{"compound": "orthorhombic HfO2", "space_group": "Pca21, No. 29", "system": "complex of N substituting for O and N substituting for O, -1 charge state, spin-1/2, at O sites with 3 and 4 Hf neighbors at average distances of 2.10 and 2.18 Å respectively, near-C1 symmetry", "method": "r²SCAN on HSE06 geometries", "remark": "this charge is never the stable one; the electron may be partly the host's own", "integrated spin density summed over all Hf sites [electrons]": -0.01, "integrated spin density summed over all N sites [electrons]": 0.86, "integrated spin density summed over all O sites [electrons]": 0.15}